Calculated properties

P-for-Ir substitution at the coincidence-site-lattice interface of IrAl(110) with O-terminated α-quartz SiO₂(0001), one solute atom per 1.27 nm², matched at 10:6 surface cells, rotated by 0°, SiO2 strained by 1.4% and -0.6% by RPBE (remark: not checked against measurements; an idealized interface, with no sites tried inside the SiO2; the partner has distorted) → segregation energy from a substitutional site in bulk IrAl (negative if bound) (most stable site) -4.68 eV
AlOs in No. 221, free-standing [100] NW (diameter 0.59 nm), 6 atoms per repeat, as Al3Os3 by PBEsol on rescaled r²SCAN geometries (remark: not checked against measurements) → excess energy over the bulk crystal (0 K) 1.769 eV/atom, excess energy per nominal surface area (0 K) 3.09 J/m²
TaN in P-62m, dissolved Pd, rich limits set by the pure elements or spontaneous vacancies, ignoring other compounds by PBEsol on r²SCAN geometries (remark: the same calculation in r2SCAN missed its lab check; may not be converged with the cell's size; this route is in doubt) → equilibrium activation energy of diffusion by Ta vacancies, from its most stable site (Ta-rich) 6.78 eV, equilibrium activation energy of diffusion by Ta vacancies, from its most stable site (N-rich) 4.09 eV
zincblende InP in No. 216, Nb substituting for In (Nb_In), net spin 0 μB at charge +2 and 1 μB at charge +1 by HISS (remark: such values missed their lab check) → emission width at 0 K (electron capture at charge +2) 0.17 eV
H interstitial near the interfaces of a ZrO₂/SiO₂/Si(001) gate stack, 2.7 Å into the amorphous SiO2 from interface 3, the second interface of SiO2 with ZrO2, bonded to 1 O at charge +1, bonded to 1 Si at charge -1 by HSE06 (remark: one site in one model; this method missed its lab check) → transition level above valence band of Si (+1/-1) 0.74 eV, transition level below conduction band of Si (+1/-1) 0.39 eV, transition level above valence band of amorphous ZrO2 (+1/-1) 4.04 eV, transition level below conduction band of amorphous ZrO2 (+1/-1) 1.03 eV, transition level above valence band of amorphous SiO2 (+1/-1) 4.55 eV, transition level below conduction band of amorphous SiO2 (+1/-1) 2.92 eV
the gas-phase protolysis W((CH3)3CN)2(N(CH3)2)2 + N2H4 → W((CH3)3CN)2(N(CH3)2)(NH2NH) + HN(CH3)2 by r²SCAN-D4//ωB97X-D3(BJ) (remark: the same calculation in ωB97M-V missed its lab check on activation energies) → activation enthalpy at 298 K (from separated reactants, singlet path) 25.3 kJ/mol
Ca atom inserted into amorphous ZrO₂, Fermi level at mid-gap by r²SCAN+rVV10 on r²SCAN geometries (remark: not checked against measurements; a learned potential made the glass) → most stable charge state 2 e
Ge in No. 227, sodium interstitial at the 90° Shockley partial, Burgers vector 1/6⟨112⟩, line along ⟨110⟩, glide plane (111), core structure: glide set, with the double-period reconstruction, one defect per 16.1 Å of line by r2SCAN → distance from Na to its nearest atom (at the core, charge +1) 2.80 Å, Löwdin charge of Na (at the core, charge +1) 0.76 e, distance of its best site from the core's centre (charge +1) 1.9 Å, excess Voronoi volume of its best site in the clean core (charge +1) 3.8 %
MoHCp(CO)3 adsorbed on Mo(110) precovered with 9.1 NH per nm², 1.75 nm² cell by rev-vdW-DF2 (remark: an adsorbed state may be short-lived; it may split as it lands; the layer has a lower arrangement that the search missed) → shortest bond from adsorbate Mo to surface Mo 2.81 Å, shortest bond from adsorbate C to surface Mo 2.12 Å, shortest bond from adsorbate O to surface Mo 2.13 Å, shortest bond from adsorbate H to surface Mo 1.90 Å, longest Mo-C bond length within the adsorbate 2.37 Å, longest C-C bond length within the adsorbate 1.43 Å
aqueous reaction with reactants HCl and HfF₃(NH₂) and products NH₃ and HfF₃Cl, undissociated molecules at 1 mol/L in pure water, no explicit solvent by r²SCAN-D4/SMD//B3LYP-D4 (remark: checked against only a few measurements) → Gibbs energy of reaction at 25 °C -89.7 kJ/mol
4H-CSi, Os substituting for Si (Os_Si), 4H polytype, charge -1, spin 1/2, on the hexagonal site of Si, about Cs symmetry, nucleus: Si with 4 C at 1.88 to 1.90 Å, 3.09 Å from the atom with the most spin, mean of 2 alike by HSE06 → net spin on the atom (in its Voronoi cell) 0.011 electrons, net s spin on the atom (in its PAW sphere) 0.002 electrons, net p spin on the atom (in its PAW sphere) 0.003 electrons, net d spin on the atom (in its PAW sphere) 0.001 electrons
amorphous multicomponent oxide with In, Ga and Zn cations in a mole ratio of 2:3:1, O atom (bonded to 1 In, 2 Ga and 1 Zn; 3.67 Å from the defect) at interstitial H (charge -1; as H on metal; nearest metals Ga at 1.9 Å, Ga at 2.0 Å, In at 2.0 Å, Zn at 2.6 Å and In at 3.3 Å) by r2SCAN (remark: not checked against measurements; a learned potential made the glass; usually not the lowest form at this charge; without the cell's charged background, about 0.2 eV higher per unit of positive charge; with the core hole its sign may differ) → initial-state O 1s binding-energy shift (relative to its element's mean in the defect-free film) 0.56 eV, initial-state O 1s binding-energy shift (relative to the same atom without the defect) -0.05 eV